Relaxed structures from a DFT study of OH adsorbed on Si-terminated Mo3Si(110) precovered with 14.8 O per nm²

They can include metastable forms and reference structures, such as a clean host or a free molecule. Learned potentials proposed many of the starting structures, and made any amorphous part.

A slab (HMo48O21Si24), relaxed in rev-vdW-DF2 with the first 32 atoms held:
94
Lattice="11.9807 0 0 -3.9936 11.2955 0 0 0 22.5" pbc="T T F"
Si 5.99 0 6
Si 9.984 1.412 6
Si 1.997 2.824 6
Si 5.99 4.236 6
Si -1.997 5.648 6
Si 1.997 7.06 6
Si 5.99 8.472 6
Si -1.997 9.884 6
Mo 0.499 0.706 6.865
Mo 3.494 0.706 6.865
Mo -0.499 3.53 6.865
Mo 8.486 3.53 6.865
Mo 4.493 6.354 6.865
Mo 7.488 6.354 6.865
Mo 0.499 9.178 6.865
Mo 3.494 9.178 6.865
Mo 7.987 0.706 7.729
Mo 5.99 2.118 7.729
Mo 3.994 3.53 7.729
Mo 1.997 4.942 7.729
Mo 0 6.354 7.729
Mo -1.997 7.766 7.729
Mo 7.987 9.178 7.729
Mo 5.99 10.589 7.729
Mo 1.498 2.118 8.594
Mo 10.483 2.118 8.594
Mo 6.489 4.942 8.594
Mo 9.485 4.942 8.594
Mo 2.496 7.766 8.594
Mo 5.491 7.766 8.594
Mo -1.498 10.589 8.594
Mo 1.498 10.589 8.594
Si -0.007 0.028 9.45
Si 3.976 1.452 9.415
Si 0.044 4.204 9.444
Si 4.007 5.645 9.444
Si 7.936 2.836 9.461
Si 7.983 7.053 9.475
Si 0.005 8.447 9.464
Si 3.99 9.893 9.5
Mo 6.529 0.728 10.285
Mo 1.437 6.324 10.28
Mo -1.481 6.359 10.305
Mo 9.448 0.679 10.373
Mo 5.446 3.505 10.383
Mo 2.534 3.592 10.385
Mo -2.528 9.082 10.361
Mo 6.538 9.263 10.43
Mo 9.959 3.531 11.025
Mo 3.963 7.756 11.045
Mo 0.044 10.592 10.999
Mo 1.981 0.651 11.086
Mo 6.015 6.403 11.103
Mo -0.011 2.198 11.343
Mo 7.995 4.911 11.33
Mo 1.968 9.142 11.33
Mo 4.489 1.874 12.036
Mo 7.446 1.999 12.115
Mo 0.441 5.003 12.054
Mo 3.485 5.236 12.12
Mo -0.563 7.701 12.071
Mo 7.687 10.748 12.08
Mo 4.395 10.602 12.185
Mo 8.522 7.848 12.303
Si 2.246 2.854 12.758
Si 5.759 4.314 12.796
O 6.49 7.146 13.016
O 3.688 7.184 13.003
O 1.224 8.06 13.05
O 11.246 1.206 13.14
O 8.713 5.897 13.118
Si 6.118 8.762 13.056
O 2.583 10.127 13.15
O -2.456 11.228 13.082
O 0.711 3.204 13.173
O 7.259 3.837 13.212
Si 10.019 4.878 13.247
Si -1.203 10.149 13.202
Si 9.911 2.188 13.26
Si 1.249 11.074 13.303
O 5.868 1.313 13.519
O 1.906 5.524 13.53
O -0.723 5.964 13.504
O -1.801 8.61 13.515
O 8.662 1.138 13.574
O 7.636 9.29 13.582
O 3.345 2.176 13.718
O 4.602 4.73 13.825
Si 2.276 7.104 13.87
O 4.961 9.522 13.856
O 9.979 3.543 14.263
O 0.019 10.55 14.296
O 2.395 7.38 15.447
H 2.792 8.214 15.748

A slab (HMo48O21Si24), relaxed in rev-vdW-DF2 with the first 32 atoms held:
94
Lattice="11.9807 0 0 -3.9936 11.2955 0 0 0 22.5" pbc="T T F"
Si 5.99 0 6
Si 9.984 1.412 6
Si 1.997 2.824 6
Si 5.99 4.236 6
Si -1.997 5.648 6
Si 1.997 7.06 6
Si 5.99 8.472 6
Si -1.997 9.884 6
Mo 0.499 0.706 6.865
Mo 3.494 0.706 6.865
Mo -0.499 3.53 6.865
Mo 8.486 3.53 6.865
Mo 4.493 6.354 6.865
Mo 7.488 6.354 6.865
Mo 0.499 9.178 6.865
Mo 3.494 9.178 6.865
Mo 7.987 0.706 7.729
Mo 5.99 2.118 7.729
Mo 3.994 3.53 7.729
Mo 1.997 4.942 7.729
Mo 0 6.354 7.729
Mo -1.997 7.766 7.729
Mo 7.987 9.178 7.729
Mo 5.99 10.589 7.729
Mo 1.498 2.118 8.594
Mo 10.483 2.118 8.594
Mo 6.489 4.942 8.594
Mo 9.485 4.942 8.594
Mo 2.496 7.766 8.594
Mo 5.491 7.766 8.594
Mo -1.498 10.589 8.594
Mo 1.498 10.589 8.594
Si 11.963 0.02 9.431
Si 3.995 1.46 9.403
Si 7.946 2.853 9.415
Si 0.044 4.22 9.406
Si 4.034 5.631 9.422
Si 7.992 7.045 9.46
Si 0.049 8.428 9.483
Si 3.98 9.907 9.503
Mo 6.492 0.753 10.288
Mo -1.477 6.408 10.3
Mo 9.46 0.659 10.363
Mo 5.48 3.473 10.448
Mo 2.545 3.578 10.383
Mo 1.521 6.317 10.372
Mo -2.533 9.081 10.362
Mo 6.53 9.269 10.411
Mo 1.934 0.645 11.044
Mo 9.975 3.541 11.002
Mo 0.005 10.6 10.969
Mo 6.058 6.429 11.098
Mo 3.972 7.791 11.065
Mo 0.005 2.199 11.412
Mo 7.983 4.948 11.365
Mo 1.989 9.198 11.384
Mo 7.723 2.091 11.936
Mo 0.245 4.944 11.919
Mo 3.933 5.08 12.029
Mo 3.742 2.091 12.083
Mo -0.549 7.753 12.095
Mo 7.649 10.753 12.072
Mo 4.371 10.618 12.186
Mo 8.544 7.902 12.33
Si 2.102 6.66 12.984
O 3.735 6.983 13.009
O 6.494 7.173 12.983
O -2.491 11.267 13.045
O 0.585 3.334 13.12
Si 5.781 3.444 13.078
O 7.388 3.802 13.148
Si 6.09 8.785 13.061
O 2.492 10.466 13.148
Si 5.177 0.163 13.184
O 11.249 1.217 13.201
O 8.724 5.935 13.154
O 1.284 8.06 13.214
Si -1.189 10.242 13.181
Si 9.926 2.201 13.309
Si 10.003 4.902 13.288
O -0.685 5.936 13.518
O -1.757 8.7 13.541
O 8.624 1.187 13.56
O 5.681 1.78 13.616
O 7.604 9.313 13.6
O 2.968 2.624 13.766
O 4.857 4.581 13.761
O 4.899 9.517 13.842
O 2.035 5.298 13.986
Si 1.786 3.658 14.209
O -0.021 10.89 14.217
O 9.974 3.561 14.298
O 1.364 3.499 15.76
H 1.388 2.613 16.151

A slab (HMo48O21Si24), relaxed in rev-vdW-DF2 with the first 32 atoms held:
94
Lattice="11.9807 0 0 -3.9936 11.2955 0 0 0 22.5" pbc="T T F"
Si 5.99 0 6
Si 9.984 1.412 6
Si 1.997 2.824 6
Si 5.99 4.236 6
Si -1.997 5.648 6
Si 1.997 7.06 6
Si 5.99 8.472 6
Si -1.997 9.884 6
Mo 0.499 0.706 6.865
Mo 3.494 0.706 6.865
Mo -0.499 3.53 6.865
Mo 8.486 3.53 6.865
Mo 4.493 6.354 6.865
Mo 7.488 6.354 6.865
Mo 0.499 9.178 6.865
Mo 3.494 9.178 6.865
Mo 7.987 0.706 7.729
Mo 5.99 2.118 7.729
Mo 3.994 3.53 7.729
Mo 1.997 4.942 7.729
Mo 0 6.354 7.729
Mo -1.997 7.766 7.729
Mo 7.987 9.178 7.729
Mo 5.99 10.589 7.729
Mo 1.498 2.118 8.594
Mo 10.483 2.118 8.594
Mo 6.489 4.942 8.594
Mo 9.485 4.942 8.594
Mo 2.496 7.766 8.594
Mo 5.491 7.766 8.594
Mo -1.498 10.589 8.594
Mo 1.498 10.589 8.594
Si 0.038 4.208 9.441
Si 3.991 5.644 9.427
Si 11.954 0.019 9.474
Si 3.972 1.471 9.45
Si 7.933 2.838 9.464
Si 8.016 7.031 9.481
Si 0.019 8.425 9.48
Si 4.016 9.894 9.465
Mo 6.5 0.76 10.302
Mo -1.432 6.35 10.325
Mo -2.479 9.101 10.317
Mo 9.423 0.659 10.375
Mo 5.436 3.521 10.362
Mo 2.5 3.573 10.396
Mo 1.483 6.329 10.359
Mo 6.537 9.218 10.428
Mo 9.916 3.522 11.021
Mo 3.955 7.751 11.036
Mo 0.005 10.601 10.99
Mo 1.953 0.632 11.111
Mo 6.028 6.416 11.094
Mo 2.031 9.262 11.123
Mo -0.082 2.123 11.331
Mo 7.96 4.941 11.303
Mo 4.494 1.985 12.073
Mo 7.345 2.045 12.127
Mo 0.359 4.913 12.052
Mo 3.647 5.107 12.056
Mo 8.65 7.829 12.13
Mo 4.361 10.525 12.143
Mo 7.644 10.647 12.084
Mo -0.492 7.735 12.157
Si 2.161 2.879 12.772
O 7.037 4.053 13.005
Si 1.939 6.889 13.031
O 3.58 7.09 12.983
O 11.149 1.123 13.122
O 8.692 5.894 13.123
Si 6.057 8.368 13.054
O 2.517 10.026 13.081
O -2.516 11.182 13.094
Si 9.825 2.123 13.233
O 0.592 3.121 13.153
Si -1.225 10.151 13.232
Si 9.953 4.821 13.263
Si 1.218 11.024 13.264
O 6.124 6.683 13.364
O 5.83 1.276 13.496
O 1.894 5.298 13.512
O -1.818 8.616 13.515
O 7.538 8.96 13.516
O 8.56 1.104 13.558
O -0.754 5.825 13.555
O 3.242 2.171 13.715
O 4.585 4.592 13.716
O 0.908 7.91 13.688
O 4.962 9.354 13.707
Si 6.11 5.075 13.946
O 9.836 3.472 14.261
O -0.014 10.602 14.3
O 6.586 5.112 15.489
H 7.325 4.551 15.769

A slab (Mo48O20Si24), relaxed in rev-vdW-DF2 with the first 32 atoms held:
92
Lattice="11.9807 0 0 -3.9936 11.2955 0 0 0 22.5" pbc="T T F"
Si 5.99 0 6
Si 9.984 1.412 6
Si 1.997 2.824 6
Si 5.99 4.236 6
Si -1.997 5.648 6
Si 1.997 7.06 6
Si 5.99 8.472 6
Si -1.997 9.884 6
Mo 0.499 0.706 6.865
Mo 3.494 0.706 6.865
Mo -0.499 3.53 6.865
Mo 8.486 3.53 6.865
Mo 4.493 6.354 6.865
Mo 7.488 6.354 6.865
Mo 0.499 9.178 6.865
Mo 3.494 9.178 6.865
Mo 7.987 0.706 7.729
Mo 5.99 2.118 7.729
Mo 3.994 3.53 7.729
Mo 1.997 4.942 7.729
Mo 0 6.354 7.729
Mo -1.997 7.766 7.729
Mo 7.987 9.178 7.729
Mo 5.99 10.589 7.729
Mo 1.498 2.118 8.594
Mo 10.483 2.118 8.594
Mo 6.489 4.942 8.594
Mo 9.485 4.942 8.594
Mo 2.496 7.766 8.594
Mo 5.491 7.766 8.594
Mo -1.498 10.589 8.594
Mo 1.498 10.589 8.594
Si -0.007 0.028 9.449
Si 3.976 1.451 9.416
Si 0.043 4.203 9.444
Si 4.008 5.643 9.45
Si 7.935 2.839 9.462
Si 7.981 7.05 9.474
Si 0.003 8.449 9.46
Si 3.991 9.896 9.494
Mo 6.528 0.732 10.282
Mo 1.436 6.323 10.276
Mo -1.484 6.36 10.305
Mo 9.447 0.68 10.372
Mo 5.443 3.506 10.386
Mo 2.532 3.588 10.386
Mo -2.531 9.079 10.359
Mo 6.537 9.266 10.431
Mo 9.955 3.527 11.026
Mo 3.969 7.762 11.046
Mo 0.045 10.589 10.998
Mo 1.98 0.648 11.086
Mo 6.024 6.408 11.105
Mo -0.013 2.193 11.345
Mo 7.994 4.907 11.336
Mo 1.977 9.14 11.326
Mo 4.487 1.866 12.037
Mo 0.442 4.994 12.044
Mo 7.441 2 12.115
Mo 3.473 5.246 12.125
Mo -0.559 7.696 12.075
Mo 7.689 10.745 12.08
Mo 4.392 10.605 12.18
Mo 8.516 7.843 12.301
Si 2.247 2.858 12.76
Si 5.752 4.314 12.798
O 6.495 7.143 13.018
O 3.684 7.166 12.97
O 1.245 8.022 12.986
O 11.242 1.201 13.14
O 8.715 5.894 13.122
Si 6.122 8.761 13.058
O 2.583 10.121 13.144
O -2.454 11.22 13.081
O 0.707 3.193 13.169
O 7.254 3.839 13.214
Si 10.022 4.876 13.249
Si -1.202 10.139 13.201
Si 9.909 2.185 13.262
Si 1.251 11.066 13.312
O 5.865 1.307 13.52
O 1.914 5.509 13.481
O -0.717 5.961 13.502
O -1.8 8.599 13.513
O 8.658 1.137 13.571
O 7.639 9.289 13.584
O 3.344 2.173 13.718
O 4.596 4.73 13.826
O 4.963 9.531 13.841
Si 2.287 7.127 13.988
O 9.98 3.541 14.264
O 0.018 10.536 14.297
